Simulation summary

Ca3Ni7Ga2 (space group R-3m) was studied in r²SCAN, where its shear modulus equals 51.2 GPa, its Young's modulus equals 132 GPa, its Poisson ratio equals 0.29, its density equals 6.20 g/cm³, its hydrostatic bulk modulus equals 104 GPa and its universal anisotropy index equals 0.24.
Within r2SCAN+U, Mn3(PO4)2 (space group P21/c) is found to have a shear modulus of 27.1 GPa, a Young's modulus of 72.0 GPa, a Poisson ratio of 0.33, a density of 3.36 g/cm³, a hydrostatic bulk modulus of 62.7 GPa and a universal anisotropy index of 0.84. In the lab, Mn3(PO4)2 (phase not stated) shows a density of 3.798 g/cm³ (X-ray cell).